r2SCAN gives the LaSbO3 (001) surface (space group P2_1/m) a surface energy of 0.2 J/m2.

r2SCAN gives the (010) surface of HfZr2O (space group Pnna) a surface energy of 1.9 J/m2.

r2SCAN+rVV10 gives the (001) surface of KInSb4 (space group Pnma) a surface energy of 0.5 J/m2.

r2SCAN+rVV10 predicts that the (110) surface of Ba4VN4 (space group P-1) (remark: perhaps lowered by a distortion) has a surface energy of 0.6 J/m2.

r2SCAN gives the (210) surface of SrCu9Si2 (space group I41/amd) a surface energy of 1.3 J/m2.

r2SCAN+rVV10 predicts that the Re4As5S4 (311) surface (space group F-43m) has a surface energy of 1.2 J/m2.

r2SCAN+rVV10 gives the Cs6K3AlSb4 (10-12) surface (space group P6_3/mmc) (remark: may be polar) a surface energy of 0.3 J/m2.

r2SCAN gives the Sc4NiCuSi6 (113) surface (space group Fmm2) (spin polarisation off) a surface energy of 1.4 J/m2.

r2SCAN predicts that the (10-11) surface of black dioptase (CuSiO3) (space group R-3) has a surface energy of 0.7 J/m2.

r2SCAN predicts that the Mn5Ir (001) surface (space group Cmmm) has a surface energy of 2.1 J/m2.

r2SCAN gives the MnCoAs (112) surface (space group Pnma) a surface energy of 1.2 J/m2.

r2SCAN predicts that the LaAg4In3(SeO4)8 (20-1) surface (space group C2/m) has a surface energy of 0.3 J/m2.

r2SCAN gives the BaLa2PdO5 (201) surface (space group P4/mbm) a surface energy of 1.3 J/m2.

PBEsol gives the Sr5Bi3 (11-21) surface (space group P6_3/mcm) a surface energy of 0.6 J/m2.

r2SCAN+U+rVV10 predicts that the Mg2NiO3 (10-1) surface (space group C2/m) has a surface energy of 1.3 J/m2.

r2SCAN+rVV10 predicts that the (011) surface of TlHgCl3 (space group Pnma) has a surface energy of 0.3 J/m2.